Calculated properties

With r2SCAN-D4/SMD//B3LYP-D4, we obtain for the reaction of H3PO4 with Si(OSiH3)(OH)2–OSiH3 (model compound for SiO2) that cleaves the Si–O linkage in aqueous solution (with 3 extra explicit water molecules and 1 M etchant, via an associative route) (remark: this method missed its lab check) a G(reactant complex) − G(separated reactants) at 25 °C of 12.5 kJ/mol, a ΔG of the first intermediate (adduct) vs. separated reactants at 25 °C of 44.7 kJ/mol, a ΔG of TS2 vs. separated reactants (H transfer, 25 °C) of 57.6 kJ/mol, a ΔG of the second intermediate vs. separated reactants (adduct, 25 °C) of 61.3 kJ/mol and a ΔG of the product complex vs. separated reactants (25 °C) of 19.3 kJ/mol. Calculations on SiCl4* → SiCl3* + Cl* on the Ni/Si-terminated NiSi(010) surface (lattice parameters b < a < c) with optB88-vdW//rev-vdW-DF2 (remark: not checked against measurements) yield a ΔE of reaction with adsorbates at infinite separation of -1.21 eV. With rev-vdW-DF2 on r2SCAN+rVV10 geometries, we obtain for one N2 molecule in H-free amorphous silicon oxycarbide with 9 at.% C (Si42C10O64 model) (lowest-energy interstitial site of one cell, centre 3.27 Å from the nearest pristine host atom, shortest contact with the host N···O 3.07 Å) (remark: not checked against measurements; the glass is a bond-switching model; for the intact gas, which may also react with the glass) a solution energy E_sol (gas-phase reference, negative = bound) of -0.28 eV. Calculations on (Zn, Hf)-codoped w-AlN with Zn on 16.7% and Hf on 16.7% of cation sites ((0001) film, ε_xx = ε_yy = 0%, single SQS cell (Al32Zn8Hf8N48)) with PBEsol (remark: not checked against measurements) yield a lattice parameter a of 3.219 Å and a cell parameter c of 5.054 Å. With r2SCAN+rVV10, we obtain for the reaction Si-O + H2 → Si-H + H-O of one molecule with one Si-O bond in amorphous Si2N2O (at one 1.68 Å bond picked for a low product, with the attacked Si bonded to 3 O and 1 N, and the leaving O to 2 Si at an angle of 89° to the bond) (remark: this method missed its lab check on reaction energies; a learned potential made the glass; other bonds change too) a ΔE_rxn (vs. free molecule + empty glass, negative = favourable) of -0.08 eV. With transition-state theory on ωB97M-V//r2SCAN+rVV10, we obtain for the reaction O-[C4H12NSi]* + HfI4 → O-HfI3* + [C4H12NSi]I at a full inhibitor layer of bis(dimethylamino)dimethylsilane (bound by SiMe2(NMe2)2 + H* → SiC4H12N* + C2H7N; 2.1 per nm²) on a-SiO2 (4.1 OH/nm²) (1.45 nm² slab cell, gas phase at 10 Pa) (remark: not checked against measurements; one patch of a glass that a learned potential made; the slab has a lower form; with estimated vibrations) a log10 of the rate constant from the adsorbed state in s⁻¹ at 250 °C of -5.0. With r2SCAN+rVV10, we obtain for a Si dangling orbital (•Si≡Ge2O) in the near-interface region of HfO2/SiO2 on (001)-oriented Si0.75Ge0.25 strained to the Si lattice (0.4 Å into the Si0.75Ge0.25 from interface 4, the lower (001) face of Si0.75Ge0.25 against SiO2, total charge 0, reaction: Si-H + NH3 → Si-NH2 + H2) (remark: one path at one site in one model; not checked against measurements) a forward energy barrier of 2.77 eV. Calculations on an isolated pair of neutral Li and Si atoms (lowest electronic state found, classical scattering by the repulsive part of the potential, Li striking Si at rest, by laboratory energy) with scalar-relativistic r2SCAN (remark: not checked against measurements) yield a S_n(E = 125 eV) of 53.8 eV Å², a S_n(E = 374 eV) of 77.2 eV Å², a S_n(E = 1247 eV) of 86.7 eV Å² and a S_n(E = 3741 eV) of 78.3 eV Å². With ωB97M(2) with measured sublimation enthalpies and rev-vdW-DF2's formation energy of the solid, we obtain for the reaction 5/2 [Al(N(CH3)2)3]2(g) + [NiCl2]2(g) → Ni2Al3(s) + 2 Al(N(CH3)2)Cl2(g) + 13/2 HN(CH3)2(g) + 13/2 CH3NCH2(g) (remark: the same calculation in ωB97M-V missed its lab check) a 298 K reaction enthalpy of 8.00 eV. With r2SCAN, we obtain for a vacant indium site next to hydrogen at an interstitial site (Va_{In}–H_{i}) in c-In2O3 (charge -2, C1 symmetry, local vibrational mode: the 2nd highest of 3, a bend or wag of H across its bond to O) a proportion of the vibrational mode's kinetic energy localised on the hydrogen of the defect of 0.95, a fractional contribution to the kinetic energy of the mode from one oxygen atom located 0.99 Å from the defect hydrogen of 0.04 and an angle between ⟨110⟩ and the displacement of the defect H atom of 4 deg. With r2SCAN with half a core hole, we obtain for an O atom (neighbours Ga at 1.90 Å (which has 5 O), In at 2.25 Å (6 O), In at 2.25 Å (6 O), In at 2.32 Å (5 O)) in a-InGaZnO4 (low density, 5.53 g/cc) (undefected host, quenched structure no. 1, broadening width 1 eV, energies corrected to reproduce the experimental peak in ZnO) (remark: such values missed their lab check; a learned potential made the glass) an O K-edge XANES onset energy at σ = 0.25 Mb of 531.38 eV, a spectral centroid E_c of the oxygen K-edge absorption in the range 528 to 548 eV of 538.95 eV, a X-ray absorption peak energy E_p (O K edge, 1st of 3 peaks) of 535.0 eV, an O K-edge absorption peak energy (2nd of 3 peaks) of 539.1 eV and a hν at O K-edge XAS peak 3 of 3 of 546.2 eV. With transition-state theory on r2SCAN+rVV10, we obtain for one H2O molecule in Si4O5N2 in the amorphous state (at one cell's bottleneck, in a ring of 9 Si, 2 N and 7 O atoms, centred 2.12 Å from the nearest atom of the undisturbed glass, closest contact O to Si 2.03 Å) (remark: not checked against measurements; a learned potential made the glass; for the intact gas, which may also react with the glass; a lower path may be missing; the top is approximate, as no saddle converged; uncertain by an order of magnitude or more; a real film may be far more permeable) a log10 permeability coefficient (mol m⁻¹ s⁻¹ Pa⁻¹) for that cell at 200 °C, dilute gas of -17.4, a log10 permeability coefficient (mol m⁻¹ s⁻¹ Pa⁻¹) for that cell at 400 °C, dilute gas of -16.9 and a log10 permeability coefficient (mol m⁻¹ s⁻¹ Pa⁻¹) for that cell at 900 °C, dilute gas of -16.2. Calculations on hafnium-site vanadium in monoclinic HfO2 (M_tot = 0 μ_B at q = +1, M_tot = 1 μ_B at q = 0) with r2SCAN (remark: such values missed their lab check) yield a FWHM at 0 K of the luminescence from electron capture by a centre of charge +1 of 0.53 eV. Calculations on vacancy-mediated palladium diffusion on the aluminum sublattice in α-Al (path: the lowest for long-range travel) with PBEsol (remark: a rival form or path lies close; this method missed its lab check) yield a diffusion barrier at -1.5% volume change under isotropic (hydrostatic) strain of 0.969 eV, a diffusion barrier at +1.5% volume change under isotropic (hydrostatic) strain of 0.889 eV, an activation energy for migration in the most favorable orientation, (111) biaxial strain of -2% of 0.930 eV, an activation energy for migration in the most favorable orientation, (111) biaxial strain of +2% of 0.843 eV, a migration energy at -1% strain under uniaxial stress along [100], most favorable orientation of 0.940 eV and a migration energy at +1% strain under uniaxial stress along [100], most favorable orientation of 0.899 eV. With LDA, we obtain for polar orthorhombic (Pca21) ZrO2 with Mn on 9.38% of the cation sites and compensating vacancies on 4.69% of the O sites (stress-free, one quasi-random Zr29Mn3O61 cell) (remark: a more distorted form of the stress-free polar phase is lower) a mean static relative permittivity at constant strain of 28.6, an ε_11^S (static, a = long axis) of 22.5, a static dielectric constant along b at fixed strain of 26.8 and a clamped static relative permittivity along the polar axis c of 36.3. With r2SCAN, we obtain for Ca-doped m-Hf0.5Zr0.5O2 (P21/c), 3.12 cat% Ca, with 1.56% compensating O vacancies (in-plane lattice fixed to the polar phase's (111) plane at +1% biaxial strain, most stable orientation of this phase, one Zr16Hf15CaO63 special quasirandom structure) (remark: not checked against measurements) a mean static relative permittivity at constant strain of 19.9, an ε_⊥ at constant strain (long axis ≈55°, twofold axis ≈55° to the film normal, normal within the obtuse monoclinic angle) of 21.4, a mean optical dielectric constant of 4.81, a lowest eigenvalue of the clamped static dielectric tensor of 17.2, an intermediate principal static κ at fixed strain of 20.7 and a largest principal low-frequency dielectric constant, clamped (fixed strain) of 21.8.